cubic YMn3Ga4O12 (space group Im-3) by DD-RSH-CAM (remark: not the ground state) → magnetization M 0.60 Bohr magnetons per atom
orthorhombic ZrUS2Se2 (space group Pmn2_1) by DFT-PBEsol → magnetization M 0.32 Bohr magnetons per atom
rhombohedral potassium hexafluoroosmate(V) (space group R-3) by hybrid DFT (HSE06) → magnetization M 0.38 Bohr magnetons per atom
tetragonal Co8Cu (001) (space group I4/mmm), 3.5 Å film by hybrid DFT (HSE06) (remark: doubtful: the cells may be in different spin or electronic states, so their differences needn't come from the stated change) → magnetization M 1.78 Bohr magnetons per atom
monoclinic CoRh4PtNi2 (space group Cm) by DFT (r2SCAN) → magnetization M 0.86 Bohr magnetons per atom
tetragonal MnRh5In4 (101) (space group P4/mmm), 6.2 Å film by DFT (r2SCAN) → magnetization M 0.47 Bohr magnetons per atom
orthorhombic Mn2CoNi3Au2N (space group Fmm2) by DFT (r2SCAN) → magnetization M 1.13 Bohr magnetons per atom
rhombohedral NiGaO3 (space group R-3) by DFT-PBEsol → magnetization M 0.20 Bohr magnetons per atom
tetragonal U2Co2Sn (100) (space group P4/mbm), 10.8 Å film by DFT (r2SCAN) (remark: doubtful) → magnetization M 0.64 Bohr magnetons per atom
rhombohedral SrRhF6 (space group R-3m) by PBEsol+SOC → magnetization M 0.11 Bohr magnetons per atom
tetragonal FePt2Ni (space group I-4m2) by HISS → magnetization M 1.31 Bohr magnetons per atom
cubic Cs2MnCl6 (110) (space group Fm-3m), 14.3 Å film by DFT (r2SCAN) → magnetization M 0.33 Bohr magnetons per atom
monoclinic MnPdO4 (space group C2/m), 2D sheet, 1 layer by HISS (remark: not the ground state) → magnetization M 0.50 Bohr magnetons per atom
TiFeP (space group P-62m), (10-10) surface, 5.1 Å film by optB86b-vdW+SOC → magnetization M 0.34 Bohr magnetons per atom
CsCrSe2 (space group R-3m) by HISS → magnetization M 0.75 Bohr magnetons per atom
tetragonal Fe4Co3PtNi2 (110) (space group P4mm), 6.0 Å film by hybrid DFT (HSE06) → magnetization M 1.98 Bohr magnetons per atom
cubic NbMnFeAl (110) (space group F-43m), 10.4 Å film by TASK → magnetization M 1.15 Bohr magnetons per atom
NdTlSe2 (space group R-3m) by PBEsol+SOC (remark: not the ground state) → magnetization M 0.74 Bohr magnetons per atom
monoclinic FeNi5 (space group P2/m) by DFT (r2SCAN) → magnetization M 1.09 Bohr magnetons per atom
tetragonal Co8Si (space group I4/mmm) by DFT (r2SCAN) → magnetization M 1.54 Bohr magnetons per atom
inverse Heusler Fe2CoSi (110) (space group F-43m), 3.9 Å film by DFT-PBEsol → magnetization M 1.40 Bohr magnetons per atom
MoMn2Ga (space group Fm-3m), (110) surface, 8.2 Å film by DFT (r2SCAN) (remark: doubtful) → magnetization M 1.49 Bohr magnetons per atom
orthorhombic FeRu2Sn3 (space group Imma) by DFT (r2SCAN) → magnetization M 0.54 Bohr magnetons per atom
V2Fe4Ni5Pt (space group I4mm) by DFT (r2SCAN) → magnetization M 1.14 Bohr magnetons per atom